Simulation summary

Task: estimate the MACE-MPA-0 (machine-learned potential) result for CoFeNbMg (space group P4/mmm) (2:2 superlattice).
Answer: VRH shear modulus G 76.92 GPa, E_VRH 198.9 GPa, isotropic Poisson ratio (VRH) 0.293, polycrystalline longitudinal sound velocity 6.175 km/s, transverse elastic wave velocity in the polycrystal 3.340 km/s and θD from elastic constants 460.8 K

Task: estimate the WC result for SrBaOTe (space group P4/nmm) (1:1 superlattice).
Answer: calculated bandgap energy 1.35 eV